* Au$_6$Sr$_2$Ba, film with its surfaces parallel to the (10$\bar{1}$0) planes, thickness ≈ 7 Å, indexed as {11-20} in the underlying hexagonal cell, Ag substituted for the outermost Au: GGA-PBEsol average distance from each atom to its closest neighbor 2.913 Å, height difference Δz between the highest and lowest atoms 4.888 Å, separation between a replacement atom and the closest atom in the rest of the thin film 2.790 Å
* Zr5Al3 (I4/mcm), (101) surface, 4.8 Å film: r²SCAN average distance from each atom to its closest neighbor 2.801 Å, film thickness (nucleus to nucleus) 3.460 Å, minimum atomic pair distance r$_{min}$ 2.729 Å